[SevenNet-l3i5 (machine-learned potential)] La2Ag2Al3 (C2/m), Ni substituting for Al (5-fold site), 1 in 12: substitution energy = 0.23 eV
[PBEsol] Au5Sn (R32), Mo substituting for Sn, 1 in 4: substitution energy = 1.82 eV
[r2SCAN+rVV10] Nb₂Hf₂S₅Te₃ (Pm), As-for-Te substitution (site 3 of 3), 1-in-6 replacement: substitution energy = 0.49 eV
[BEEF-vdW] fluorite-type Sn₂Pt (Fm-3m), Ti-for-Sn substitution, 1-in-16 replacement (remark: doubtful: it includes the strain energy of another functional's geometry): substitution energy = -0.61 eV
[MACE-MPA-0 (machine-learned potential)] Zn₂Si₂P₃As (C2), Sn-for-As substitution, 1-in-4 replacement: substitution energy = 1.31 eV
[TM] GaAl2Te3 (C2/m), Si substituting for Al (next to 1 Al and 3 Te), 1 in 12 (remark: doubtful: it includes the strain energy of another functional's geometry): substitution energy = 1.51 eV
[r²SCAN] Hf₂SSe₃, Sb-for-Se substitution (site 1 of 3) in a sheet, 1-in-18 replacement (remark: doubtful): substitution energy = 3.06 eV
[optB88-vdW] In₂CoZr₆ (P-62m), Sc-for-Zr substitution (13-fold site), 1-in-18 replacement (remark: doubtful: it includes the strain energy of another functional's geometry): substitution energy = -0.18 eV
[r2SCAN+rVV10+SOC] SnPb₂S₂Se (P1), Cl-for-Se substitution (next to 3 Pb and 3 Sn), 1-in-6 replacement (remark: doubtful: it includes the strain energy of another functional's geometry): substitution energy = -0.48 eV
[HSE06] Zn₄HgCd₃S₈ (Pm), In-for-Cd substitution (site 3 of 3), 1-in-6 replacement (remark: doubtful: it includes the strain energy of another functional's geometry): substitution energy = 1.13 eV
[LDA] SnLa₄Sb₂ (I-42d), Ge-for-Sn substitution, 1-in-4 replacement (remark: doubtful: it includes the strain energy of another functional's geometry): substitution energy = 0.01 eV
[WC] Cu₂Zr₂P₃ (P-1), Sb-for-P substitution (next to 4 Cu and 3 Zr), 1-in-12 replacement (remark: doubtful: it includes the strain energy of another functional's geometry): substitution energy = 2.01 eV
[MS1] In₃Au₅ (Cmcm), Pb-for-In substitution (7-fold site), 1-in-12 replacement (remark: doubtful: it includes the strain energy of another functional's geometry): substitution energy = 0.39 eV
[mBEEF] HfCr3 (C2/m), Ti substituting for Hf (16-fold site), 1 in 9 (remark: doubtful: it includes the strain energy of another functional's geometry): substitution energy = -0.06 eV
[LDA] ZnPd₂Pt₅ (Pbam), Ag-for-Pd substitution, 1-in-8 replacement (remark: doubtful: it includes the strain energy of another functional's geometry): substitution energy = 0.37 eV
[OFR2] Cu₂UAs₂ (P-3m1), P-for-As substitution, 1-in-18 replacement (remark: doubtful: it includes the strain energy of another functional's geometry): substitution energy = -0.41 eV
[MACE-MPA-0 (machine-learned potential)] Sn₂RbCsO₃ (R-3m), S-for-O substitution, 1-in-12 replacement: substitution energy = 2.17 eV
[PBEsol] In₈PAs₇ (Pmm2), Si-for-As substitution (site 5 of 5), 1-in-14 replacement: substitution energy = 1.44 eV
[PBEsol] Ti₂Gd₂O₇ (Fd-3m), Hf-for-Gd substitution, 1-in-8 replacement: substitution energy = 1.18 eV
[rVV10] Mo₃TiS₂Te₆ (P3m1), Bi-for-Te substitution (site 1 of 6), 1-in-24 replacement: substitution energy = 0.79 eV
[PET-MAD-S 1.6+D3(BJ) (machine-learned potential)] Ga₂In₄PAs₅ (Pmm2), Ge-for-As substitution (site 3 of 5), 1-in-10 replacement: substitution energy = 1.39 eV
[r2SCAN+D3(BJ)] Hg₂MgTe₃ (P3m1), Se-for-Te substitution (site 3 of 6), 1-in-18 replacement: substitution energy = -0.26 eV
[PBEsol] Ti₄C₂SSe (P-6m2), As-for-S substitution, 1-in-4 replacement: substitution energy = 1.76 eV
[vdW-DF-cx] Lu₂Si₂O₇ (C2/m), Ba-for-Lu substitution, 1-in-6 replacement (remark: doubtful: it includes the strain energy of another functional's geometry): substitution energy = 4.18 eV
[HSE06] CoRu₅W₂ (Amm2), Mo-for-W substitution (site 1 of 2), 1-in-8 replacement (remark: doubtful: it includes the strain energy of another functional's geometry): substitution energy = 0.09 eV
[PBEsol] Cs2MnSnTe4 (P-1), Fe substituting for Mn, 1 in 4: substitution energy = 0.74 eV
[r2SCAN+SOC] In₆Co (P4/mmm), Ga-for-In substitution (site 1 of 3), 1-in-24 replacement: substitution energy = 0.15 eV
[LDA] Sn₃Al₂Zn₃N₈ (P-4), Ge-for-Al substitution (site 2 of 2), 1-in-4 replacement (remark: doubtful: it includes the strain energy of another functional's geometry): substitution energy = 2.64 eV
[r2SCAN+rVV10] stannite-type HgCu₂GeS₄, Co-for-Ge substitution, 1-in-5 replacement (remark: doubtful: it includes the strain energy of another functional's geometry): substitution energy = 0.52 eV
[r²SCAN] CoTaSi (Pnma), Ti-for-Ta substitution, 1-in-8 replacement: substitution energy = -0.31 eV
[PBEsol] Ga₃In₅As₈ (Pmm2), S-for-As substitution (site 1 of 6), 1-in-16 replacement (remark: doubtful): substitution energy = -0.16 eV
[r2SCAN+rVV10] Pb2GeBr6 (P-31m), Sn substituting for Pb, 1 in 6: substitution energy = 0.71 eV